Computed values

compound  case  method  remark  harmonic vibrational frequency [cm⁻¹]
α-cristobalite SiO2(101) with 4.9 single silanols per nm²  band of the O-H stretch of weakly hydrogen-bonded OH bonded to In and Si (one mode per cell) at the reacting site after the step O-SiMe3* + InMe3 → O-InMe2* + SiMe4 (earlier: SiMe3(NMe2) binds at O-H and loses NMe2 as HNMe2), 1.6 nm² cell  rev-vdW-DF2  such values missed their lab check in r2SCAN+rVV10; the product may have lower forms  3440